First-principles data

Compound, Theory, Remark, Result
glassy 64.9Ta2O5–15.3Ga2O3–19.8HfO2 (mol%), r2SCAN+rVV10, a learned potential made the glass, harmonic heat capacity (500 K) 0.362 J/(g K); harmonic heat capacity (600 K) 0.375 J/(g K)
glassy Hf0.91Sc0.09O1.212N0.495, r2SCAN with HSE06's shift, a learned potential made the glass, theoretical Tauc gap 3.755 eV; refractive index at 633 nm 2.320
glassy In13Ge10Se61Te16, r2SCAN+rVV10, a learned potential made the glass, density 4.924 g/cm³; Young's modulus 19.256 GPa; mean coordination 2.733; mean bond length 2.560 Å; formation energy -0.207 eV/atom
glassy 52.7Ta2O5–38.2ZrO2–9.2HfO2 (mol%), r2SCAN+rVV10, a learned potential made the glass, density 7.277 g/cm³; Young's modulus 105.821 GPa; mean coordination of the cations 5.914; mean bond length 2.014 Å; formation energy -3.198 eV/atom